First-principles data

bare RuAl(110) surface, Cl atom (in Cl2Si; bonded to Si, and to Ru of the surface) of reacted SiCl4 (split into Cl2Si (on Ru) and 2 × Cl (on Al and Ru)), coverage 1.00 per nm² by PBEsol ΔSCF on r²SCAN+rVV10 geometries (remark: its lab check passed, but had no case like this; other products may be lower) => Cl 2p3/2 BE (vs. E<sub>F</sub>, one-point calibration to experiment) 199.32 eV
HF-promoted aqueous-phase hydrolysis of the Si-Ge linkage in the SiH<sub>2</sub>(GeH<sub>3</sub>)-GeH<sub>3</sub> cluster representing SiGe, 3 further explicit waters, etchant at 1 mol/L, direct path with no adduct by r²SCAN-D4/SMD//B3LYP-D4 (remark: this method missed its lab check) => G(reactant complex) − G(separated reactants) at 25 °C 26.6 kJ mol⁻¹, G(TS1) − G(separated reactants) at 25 °C (forming Si–O and breaking Si–Ge with H transfer) 117.5 kJ mol⁻¹, G(intermediate) − G(separated reactants) at 25 °C (bond broken, new group on the center) 109.7 kJ mol⁻¹, G(TS2, 4 H transfers) − G(separated reactants) at 25 °C 99.3 kJ mol⁻¹, ΔG<sub>PC</sub> relative to isolated reactants (T = 25 °C) -17.2 kJ mol⁻¹
Ge(110), with one H on each top Ge atom, etch step (*Ge)(*GeH)2GeF + HF(g) + HF(g) → (*Ge)(*GeH)GeF2 + *GeH2 + HF(g) (HF breaking the Ge-Ge chain bond, with a second HF as the proton's relay), 1.36 nm² cell by transition-state theory on r²SCAN+rVV10 (remark: this method missed its lab check on barriers) => decadic logarithm of the barrier-crossing rate constant in s⁻¹ from the adsorbed state at 25 °C -22.8, decadic logarithm of the barrier-crossing rate constant in s⁻¹ from the adsorbed state at 250 °C -7.8, decadic logarithm of the barrier-crossing rate constant in s⁻¹ from the adsorbed state at 600 °C 0.2
LiNbO3-type TaLiO<sub>3</sub>, W<sub>Li</sub> defect by DD-RSH-CAM (remark: spin-orbit coupling matters here, and is left out; less sure for a partly filled d or f shell) => E(-/+) - E<sub>VBM</sub> 5.44 eV, E<sub>CBM</sub> - E(-/+) 1.18 eV
one Mo atom on free-standing graphene with a six-atom hole (one ring) whose 6 rim atoms are replaced by O, where it lands by r²SCAN+rVV10 (remark: this method missed its lab check) => absolute out-of-plane displacement from the sheet mid-plane 1.79 Å
In-Ga-O in the amorphous phase (In:Ga at. ratio 3:1), O atom (neighbours Ga at 1.88 Å (which has 4 O), Ga at 1.91 Å (4 O), In at 2.19 Å (5 O), In at 2.55 Å (6 O); 2.25 Å from the defect) at an O vacancy (charge +2; the missing O was bonded to 4 In and 1 Ga; nearest metals Ga at 2.2 Å, In at 2.2 Å, In at 2.4 Å, In at 2.5 Å and In at 2.6 Å), 1 eV broadening, energy scale calibrated to ZnO's measured peak by r²SCAN with half a core hole (remark: such values missed their lab check; a learned potential made the glass; includes a lasting rearrangement of the glass) => O K-edge XANES onset energy at σ = 0.25 Mb 532.28 eV, O K-edge XAS centroid (528–548 eV) 538.79 eV, energy position of peak 1 of 2 in the O K-edge X-ray absorption near-edge structure 535.8 eV, hν at the 2nd of 2 O K-edge absorption maxima 539.8 eV
uncharged 180° domain wall in an NbOI2-type monolayer of NbOI2, at +2% strain along the metal-oxygen chain axis with the other axis held, started between two pairs of chains, two walls per 2 cells by DFT-LDA (remark: not checked against measurements; the wall may be at a saddle, and functionals differ widely) => domain-wall energy per unit length (negative when stripes are favoured) -0.06 meV/Å, maximum polar displacement between domain walls normalized to the single-domain value 0.99
ZnGaInO<sub>4</sub> (P2/m, monoclinic), Ga<sub>Zn</sub> defect, Ga and Zn ordered in rows, charge +1 by r2SCAN meta-GGA (remark: such values missed their lab check) => O 1s BE shift vs. the defect-free crystal in the initial-state approximation (single atom 1.9 Å from the defect centre, 3rd highest in value of 3 environments at this distance) 0.60 eV, initial-state chemical shift of the oxygen 1s binding energy with respect to the defect-free host, averaged over 2 atoms 1.9 Å from the defect centre (2nd of 3 environments at that distance in descending order of value) 0.67 eV, oxygen 1s initial-state core-level shift (CLS) in binding energy with respect to the pristine crystal, for the one atom with the highest value among 3 inequivalent types 1.9 Å from the center of the defect 0.79 eV, initial-state O 1s core-level binding energy shift relative to the pristine crystal for an atom 2.3 Å from the defect center 0.79 eV
a-Al<sub>2</sub>O<sub>3</sub> (7.2 OH/nm²), reaction [C6H6N]* + Mo(C6H6)2 → [C6H6N]Mo(C6H6)* + C6H6 at a full inhibitor layer of aniline (bound by aniline + OH* → C6H6N* + H2O; 4.5 per nm²), less one molecule per cell,, 1.11 nm² cell, gas at 10 Pa by transition-state theory on HSE06-D3(BJ)//r²SCAN+rVV10 (remark: not checked against measurements; from a constrained structure, not a true saddle; one patch of a glass that a learned potential made; the slab has a lower form; the true top may be higher; with estimated vibrations) => Arrhenius E<sub>a</sub> of the reaction from the adsorbed state at 250 °C 2.68 eV, log10(k/s⁻¹) from the adsorbed state at 250 °C -12.3
gas-phase dissociative electron attachment e⁻ + ZrCpCl3 → ZrCpCl2⁻ + Cl by ωB97M-V//ωB97X-D3(BJ) (remark: not checked against measurements; a ground state's spin is unsure) => thermodynamic energy threshold E<sub>thr</sub> at 0 K 3.78 eV
Pd(110) surface carrying 7.0 adsorbed chlorine atoms per nm², with no termination before adsorption, 0.86 nm² cell by rev-vdW-DF2//r²SCAN+rVV10 (remark: its electronic state is in doubt; r2SCAN+rVV10 missed its lab check on level shifts; r2SCAN+rVV10's magnetism here may be an artefact) => work function 5.99 eV, change in work function from the unmodified surface 0.95 eV
α-quartz SiO2(0001) with 9.7 geminal silanols per nm², etch step (*O)2SiF(OH) + HF(g) → (*O)2SiF2 + H2O(g) (HF replacing OH), 1.44 nm² cell by transition-state theory on HSE06-D3(BJ)//r²SCAN+rVV10 (remark: r2SCAN+rVV10 missed its lab check on barriers) => log10 of the rate of passage through the TS in s⁻¹ per free site from the gas-phase reactant at 1 Torr and 25 °C -7.8, log10 of the rate of passage through the TS in s⁻¹ per free site from the gas-phase reactant at 1 Torr and 250 °C -3.6, log10 of the rate of passage through the TS in s⁻¹ per free site from the gas-phase reactant at 1 Torr and 600 °C -1.3, decadic logarithm of the barrier-crossing rate constant in s⁻¹ from the adsorbed state at 25 °C -5.9, decadic logarithm of the barrier-crossing rate constant in s⁻¹ from the adsorbed state at 250 °C 1.8, decadic logarithm of the barrier-crossing rate constant in s⁻¹ from the adsorbed state at 600 °C 5.9
aqueous half-reaction [VOCl(OH)(H2O)2] + e⁻ ⇌ [VCl(OH)3(H2O)]⁻ by r²SCAN-D4/SMD//B3LYP-D4 with 12 explicit outer waters (remark: the method's mean absolute error on like measurements is 0.30 V) => standard reduction potential E° versus the standard hydrogen electrode -0.36 V
hydrogen-terminated Si(001)-2×1 surface, reaction GaCH3(g) + H* → GaH(CH3)* (insertion in a surface bond) at a surface Si atom, 2.36 nm² cell by transition-state theory on r²SCAN+rVV10 (remark: not checked against measurements) => lg(r/s⁻¹) per vacant site for reaction from the gas phase at 400 °C and 1 Torr 1.2, lg(r/s⁻¹) per vacant site for reaction from the gas phase at 600 °C and 1 Torr 1.5, lg(r/s⁻¹) per vacant site for reaction from the gas phase at 800 °C and 1 Torr 1.7, lg(r/s⁻¹) per vacant site for reaction from the gas phase at 1000 °C and 1 Torr 1.9, decadic logarithm of the unimolecular rate constant (s⁻¹) for reaction of the adsorbed complex at 400 °C 6.3, decadic logarithm of the unimolecular rate constant (s⁻¹) for reaction of the adsorbed complex at 600 °C 7.5
orthorhombic Pca2₁ Hf<sub>0.5</sub>Zr<sub>0.5</sub>O<sub>2</sub>, (101) film at -1% biaxial strain, one quasi-random Hf16Zr16O64 cell, single domain, axis 1 the long one and 3 along the polarization as counted from fluorite by r²SCAN+rVV10 (remark: not checked against measurements) => e<sub>33</sub> -1.65 C/m², e<sub>31</sub> -1.49 C/m², e<sub>32</sub> -1.80 C/m², e<sub>15</sub> -0.23 C/m², e<sub>24</sub> 0.67 C/m²
gas-phase reaction Al(Me-amd)Cl2 → Al(Me-amd)Cl + Cl, Me-amd: N,N'-dimethylacetamidinate by rev-vdW-DF2//PBE0-D3(BJ) (remark: not checked against measurements) => ΔH<sub>rxn</sub> at 298 K 497.5 kJ mol⁻¹
alpha-Ti (P6<sub>3</sub>/mmc, hexagonal), O<sub>i</sub> defect, in the lowest form on its migration path by DFT (PBEsol) (remark: this method missed its lab check) => minimum principal component of the elastic dipole tensor (positive = expansive) 2.4 eV, P<sub>2</sub>, elastic dipole tensor eigenvalue with P<sub>1</sub> ≤ P<sub>2</sub> ≤ P<sub>3</sub> (positive for expansion) 2.4 eV, elastic dipole tensor, max. principal value (> 0 for expansion) 4.1 eV
Al<sub>7</sub>ScN<sub>8</sub> (Cm, monoclinic), Mg<sub>Sc</sub> defect, an ordered alloy by r²SCAN with HSE06 band edges (remark: a further charge may be stable; this method missed its lab check) => most positive stable charge 0.00 e, q<sub>min</sub> (lowest stable charge state) -1 e
coincidence interface of tetragonal MoSi2(110) with Ti(0001), matched at 4:9 surface cells, rotated by 0.1°, Ti strained by 2.8% and 2.5% by r²SCAN+rVV10 (remark: the same calculation in r2SCAN missed its lab check; an idealized interface) => work of adhesion, W<sub>ad</sub> 4.46 J/m²
reaction Sc(MeCp)3(g) + 3 AlH3(N(CH3)3)(g) → Al3Sc(s) + 3 cyclo[C(CH2)CHCHCHCH](g) + 3 N(CH3)3(g) + 6 H2(g) by RPBE//rev-vdW-DF2 (remark: this method missed its lab check, putting depositions too far uphill) => ΔE<sub>elec</sub> of reaction 3.70 eV, Gibbs free energy of reaction at 200 °C and 1 bar partial pressure of each gas -1.89 eV, Gibbs free energy of reaction at 300 °C and 1 bar partial pressure of each gas -2.91 eV, Gibbs free energy of reaction at 400 °C and 1 bar partial pressure of each gas -3.94 eV
α-PbO2-type TiO2 with 1 Ta for Ti and 1 N for O in 8 formula units, lowest arrangement found, stress-free, space group P1 by r²SCAN+rVV10 (remark: not checked against measurements; the α-PbO2-type cell's phonons weren't tested) => mean bond distance around Ti 1.947 Å, Ti effective coordination number 5.5, mean bond distance around Ta 1.985 Å, Ta effective coordination number 5.7
F atom loss from gaseous CrOF<sub>2</sub> to form CrOF by r²SCAN-D4//ωB97X-D3(BJ) (remark: not checked against measurements) => bond dissociation energy at 0 K 5.13 eV
regular network O atom close to the interface of amorphous Al<sub>2</sub>O<sub>3</sub> on amorphous InGaZnO<sub>4</sub>, 1.2 Å into the amorphous Al2O3 from interface 1, total charge +1, reaction: O-H → H on another O, sought towards the channel's middle by HSE06 hybrid DFT (remark: one path at one site in one model; not checked against measurements) => forward energy barrier 0.29 eV
wurtzite GaN, Fe<sub>i</sub> defect, charge +2, spin 2, about Cs symmetry, nucleus: N with 1 Fe at 1.93 Å and 4 Ga at 1.99 to 2.20 Å, 1.93 Å from the atom with the most spin by r²SCAN on HSE06 geometries => C<sub>Q</sub>(¹⁴N) -0.25 MHz, atomic spin population (Voronoi partitioning) 0.209 electrons